Task: estimate the mBJ result for methane (CH₄) in I4̄3m.
Answer: photon energy at which the absorption coefficient reaches 10 μm⁻¹ 12.68 eV, reflectance at 589 nm 1.477 %, real refractive index (589 nm) 1.277, absorption index k at 589 nm 0.000, real refractive index (193 nm) 1.315 and absorption index k at 193 nm 0.000